Computed values

Compound, Space group, Case, Theory, Remark, Result, expt.
C2H4* on Co/Si-terminated CoSi(100), -, -, detailed balance with unit sticking on r²SCAN+rVV10//rev-vdW-DF2, the same calculation in rev-vdW-DF2 missed its lab check on binding energies; the slab's lower magnetic state isn't used, log10 of the desorption rate constant in s⁻¹ (200 °C) 1.4; log10 of the desorption rate constant in s⁻¹ (300 °C) 3.9; log10 of the desorption rate constant in s⁻¹ (400 °C) 5.7, -
Ta, Im-3m, -, RPBE, -, lattice constant a 3.339 Å, "a = 3.303 Å (body-centered cubic, 293 K)"
CH3NH2* → CH3* + NH2* on Al/Sc-terminated Al3Sc(111), -, -, RPBE//rev-vdW-DF2, not checked against measurements, reaction energy (each species adsorbed separately) -0.37 eV, -
a shorted capacitor of tetragonal (P4mm) PbZr0.5Ti0.5O3 (001) between Cu(001) electrodes, -, "17 cation planes thick, ending in PbO, ordered alloy, fcc Cu strained to fit the film, single domain", PBEsol with a finer k-mesh on r²SCAN+rVV10 geometries, the same calculation in r2SCAN+rVV10 missed its lab check; an interface reacted; includes any change in the interface's bonding, change in the electron barrier on polarization switching (pointing away from the electrode minus toward it) 0.13 eV, -